* Ta<sub>2</sub>TiW<sub>5</sub> (space group #25): r²SCAN mean density of states in a window of roughly ±0.2 eV centred on E<sub>F</sub> 0.867 states/eV per atom
* Al<sub>6</sub>Y<sub>2</sub>Zr (space group #191), at the lattice parameters of Sc<sub>2</sub>ZrAl<sub>6</sub>: HSE06 mean density of states in a window of roughly ±0.2 eV centred on E<sub>F</sub> 0.253 states/eV per atom
* Se<sub>4</sub>Sn<sub>2</sub>Te<sub>2</sub>Ti (space group #12), under 6 GPa pressure: optB86b-vdW mean density of states in a window of roughly ±0.2 eV centred on E<sub>F</sub> 0.418 states/eV per atom
* MgNiScZn (space group #216): r²SCAN mean density of states in a window of roughly ±0.2 eV centred on E<sub>F</sub> 0.594 states/eV per atom, ⟨v<sub>F</sub>⟩ 5.386 10⁵ m/s, Drude plasma energy ħω_p averaged over directions 5.488 eV, directionally averaged resistivity–mean free path product 9.405 10⁻¹⁶ Ω m²
* AlAuMnRu (space group #216): PBEsol mean density of states in a window of roughly ±0.2 eV centred on E<sub>F</sub> 0.546 states/eV per atom, ⟨v<sub>F</sub>⟩ 4.156 10⁵ m/s, spin polarization near E<sub>F</sub> -24.86 %, maximum site-projected spin moment 3.595 μB
* Na<sub>2</sub>Pd<sub>3</sub> (space group #71): r²SCAN mean density of states in a window of roughly ±0.2 eV centred on E<sub>F</sub> 0.442 states/eV per atom, modulus of rigidity (Hill average) 14.93 GPa, Young's modulus E in the Hill approximation 41.06 GPa, Poisson's ratio ν<sub>H</sub> in the Hill approximation 0.374, longitudinal wave speed c<sub>L</sub> in a polycrystal 3.526 km/s, S-wave velocity of the polycrystalline material 1.579 km/s
* CuYZn (space group #63), at the lattice parameters of YPdZn: r²SCAN+SOC mean density of states in a window of roughly ±0.2 eV centred on E<sub>F</sub> 0.609 states/eV per atom
* SnTi<sub>3</sub> (space group #221), under biaxial strain of +1.6% in the (001) plane: WC mean density of states in a window of roughly ±0.2 eV centred on E<sub>F</sub> 1.437 states/eV per atom, ⟨v<sub>F</sub>⟩ 1.998 10⁵ m/s, E<sub>strained</sub> − E<sub>unstrained</sub> 0.633 meV per atom, mean in-plane stress σ<sub>∥</sub> (positive = tensile) 0.466 GPa